Calculated properties

DFT-PBEsol gives a (11-20) film of V3PO7 (about 8 Å thick (on the ordered crystal's own axes), with Ti for the outermost V) a largest spin moment on one atom of 2.050 μB.
HISS predicts that the (10-11) facet of trigonal CoPt2O6 (cobalt platinum oxide) [P-31m, No. 162] (thickness t = 12.0 Å) has a largest spin moment on one atom of 3.230 μB.
DFT-HSE06 predicts that monoclinic Br4Cl2ReTl2 [C2/m, No. 12] (remark: not the ground state) has a largest spin moment on one atom of 2.101 μB.
DFT-HSE06 gives the (10-10) surface of K2UF6 [P-62m] (5.7 Å film) a largest spin moment on one atom of 1.689 μB.
DFT-HSE06 gives Cl substituting for O (site 4 of 5) in RbLaW2O8 [C2/m] (1 in 16) (remark: doubtful: two programs disagree under PBEsol) a largest spin moment on one atom of 0.394 μB.
DFT-HSE06 gives Ba4Ca2FeRuSe12 [C2/m] a largest spin moment on one atom of 3.482 μB.
DFT (LDA) predicts that Nb_In in zinc blende InN (site fraction 1/16) has a largest spin moment on one atom of 0.000 μB.
PBEsol+SOC gives a neutral N vacancy in C3N [Cmmm] (32-atom cell) (remark: doubtful: differences from other cells or methods may come from unequal k-meshes, smearings or other settings) a largest spin moment on one atom of 1.922 μB.
DFT-r2SCAN predicts that the (100) orthorhombic perovskite CoF3Na surface (thickness t = 11.2 Å) (remark: not the ground state) has a largest spin moment on one atom of 2.697 μB.
HSE06+D3 predicts that a free-standing 2D crystal of monoclinic ITeV [P2_1/m, No. 11] (1L) has a largest spin moment on one atom of 2.237 μB.
DFT-r2SCAN predicts that the (100) facet of tetragonal Cs2NiCl5 (cesium nickel chloride) [I4mm, No. 107] (thickness t = 18.0 Å) has a largest spin moment on one atom of 0.860 μB.
r2SCAN+rVV10 gives rhombohedral B2CoO6Sn [R-3, No. 148] a largest spin moment on one atom of 2.682 μB.
HSE06+D3(BJ) predicts that a free-standing 2D crystal of monoclinic VSnS4 (vanadium tin sulfide) [C2/m, No. 12] (1L) (remark: doubtful: the cells may be in different spin or electronic states, so their differences needn't come from the stated change) has a largest spin moment on one atom of 1.118 μB.
DFT-r2SCAN predicts that the (100) tetragonal OSU surface [P4/nmm, No. 129] (thickness t = 5.6 Å) has a largest spin moment on one atom of 2.142 μB.
RS-DDH gives a neutral P vacancy in Ba3Sb2P [P-62m] (36-atom cell) a largest spin moment on one atom of 0.015 μB.
r2SCAN+D3(BJ)-ATM gives the (100) tetragonal Br2Cl4K2Ru surface [I4/mmm, No. 139] (thickness t = 10.4 Å) a largest spin moment on one atom of 1.460 μB.